Calculated properties

## monoclinic Au3Sn2Bi2 (#12)
r²SCAN results
mean density of states in a window of roughly ±0.4 eV centred on EF: 0.375 states/eV per atom

## (110) tetragonal MgCo5Ga4 surface (#123), 8.1 Å film
r²SCAN results
remark: doubtful
magnetic moment per atom: 0.41 μB per atom

## alpha-vanadia (#59), As_V center, 25% As
AM05+U results
calculated widest DOS gap near the Fermi level EF: 1.408 eV
calculated gap between the highest occupied and lowest unoccupied levels: 1.408 eV
experiment: undoped V2O5 (Pmmn): band gap 2.1 eV

## monoclinic Zr6N (#12)
r²SCAN results
lattice parameter along the a axis: 5.686 Å
b lattice parameter: 9.846 Å
unit cell dimension c: 5.179 Å

## tetragonal GdAg2 (#139), Zr_Gd center, 1 in 9
r²SCAN results
mean density of states in a window of roughly ±0.4 eV centred on EF: 0.434 states/eV per atom
spin polarization near EF: 6.08 %
net magnetic moment of the simulation cell (spin only): 58.35 μB
largest single-site spin moment (m_max): 7.168 μB

## (110) tetragonal ordered HgS0.5Te0.5 surface (#122), 6.6 Å film
PBEsol+D3(BJ) results
remark: doubtful: it includes the strain energy of another functional's geometry
E_surf: 0.49 J/m²

## monoclinic ordered Ag8Si0.5Ge0.5 (#12)
HSE results
remark: doubtful: it includes the strain energy of another functional's geometry
formation enthalpy: 0.07 eV atom⁻¹

## (110) m-lanthanum niobate surface, 4.9 Å film
SevenNet-l3i5 (machine-learned potential) results
remark: doubtful
E_surf: 0.67 J/m²

## orthorhombic TiV2Ta3Ge3 (#38)
optPBE-vdW results
calculated electronic band gap: 0.00 eV

## rhombohedral Mg2ScNbO6 (#146), Cl_O center (site 1 of 2), 1 in 24
PBEsol+DMFT results
largest persistent d-electron local moment in the paramagnet: 0.869 μB
maximum equal-time d-shell moment: 1.513 μB

## hexagonal SnGe5 (#186), neutral V_Ge center (site 4 of 5), 48-atom cell
SCAN results
largest single-site spin moment (m_max): 0.000 μB

## rhombohedral RaGa2Br6 (#146), 2D sheet, 1 layer
PET-MAD-S 1.6+D3(BJ) (machine-learned potential) results
formation enthalpy: -1.47 eV atom⁻¹